Calculated properties

At the RPBE-D3//r2SCAN+rVV10 level, RuO4 adsorbate on the (101) surface of α-cristobalite SiO2 bearing 2.4 Me3SiO– and 2.4 OH groups per nm² (coverage 0.61 per nm², intact) (remark: not checked against measurements; one of several forms of this termination; at best metastable, as a reacted form is lower in r2SCAN+rVV10) shows an adsorption energy (negative if bound) of -0.51 eV.

According to HSE06-D3//r2SCAN+rVV10, NH3 adsorbed on Cl-terminated Si(100)-(2×1) with one Cl per dimer atom (coverage 0.85 per nm², intact) (remark: not checked against measurements) has an adsorption energy (negative if bound) of -0.26 eV.

According to RPBE-D3//r2SCAN+rVV10, hexafluoroacetylacetone (enol) adsorbed on amorphous HfO2 with 6.7 OH per nm² (coverage 0.84 per nm², intact) (remark: not checked against measurements; one small patch, and a learned potential made the glass; at best metastable, as a reacted form is lower in r2SCAN+rVV10; a bond of the surface opens) has an adsorption energy (negative if bound) of -0.44 eV.

At the r2SCAN+rVV10//rev-vdW-DF2 level, BH3 on the (110) surface of molybdenum precovered with 23.2 boron atoms per nm² (1.12 nm² cell) (remark: the same calculation in rev-vdW-DF2 missed its lab check on clean surfaces) shows an adsorption energy (negative if bound) of -2.09 eV and a change in adsorption energy from the clean surface (positive if weaker) of 1.09 eV.

At the rev-vdW-DF2//r2SCAN+rVV10 level, SiH2Cl2/α-Al2O3(0001) (clean surface) (coverage 0.73 per nm², intact) (remark: not checked against measurements; at best metastable, as a reacted form is lower in r2SCAN+rVV10) shows an adsorption energy (negative if bound) of -0.82 eV.

According to r2SCAN+rVV10, C2H6 adsorption on clean P4_2/mnm TiO2(110) (coverage 0.87 per nm², intact) (remark: depends on the slab's thickness) has an adsorption energy (negative if bound) of -0.46 eV.

At the vdW-DF2 level, HCOOH adsorbed on TiN(111) terminated by a complete O layer on the sites of the next N layer (coverage 1.08 per nm², intact) (remark: not checked against measurements; an idealized termination; at best metastable, as a reacted form is lower in r2SCAN+rVV10; a bond of the surface opens) shows an adsorption energy (negative if bound) of -1.12 eV.

At the RPBE//rev-vdW-DF2 level, adsorbed CH3CH(CH3)CH2CH(CH3)CH3 on Ru(10-15) (remark: the same calculation in rev-vdW-DF2 missed its lab check) shows an adsorption energy (negative if bound) of 0.29 eV and a formation energy (against CH4(g) and H2(g)) of 5.10 eV.

According to HSE06-D3//r2SCAN+rVV10, SiCl4 adsorbed on GaN(10-10), with one NH2 on each top Ga and one H on each top N (coverage 1.01 per nm², intact) (remark: not checked against measurements; at best metastable, as a reacted form is lower in r2SCAN+rVV10) has an adsorption energy (negative if bound) of -1.40 eV.

At the RPBE//rev-vdW-DF2 level, CH4 adsorbed on Si-terminated CoSi2(111) (remark: the same calculation in rev-vdW-DF2 missed its lab check) shows an adsorption energy (negative if bound) of 0.05 eV.

At the r2SCAN+rVV10 level, SiMe3(OMe) adsorbed on β-Si3N4(0001) with 6.0 F and 6.0 NH per nm² (coverage 0.67 per nm², intact) (remark: not checked against measurements) shows an adsorption energy (negative if bound) of -0.52 eV.

At the HSE06-D3//r2SCAN+rVV10 level, TaCl5 on the bare InP(110) surface (coverage 0.68 per nm², intact) (remark: the same calculation in r2SCAN+rVV10 missed its lab check) shows an adsorption energy (negative if bound) of -2.12 eV.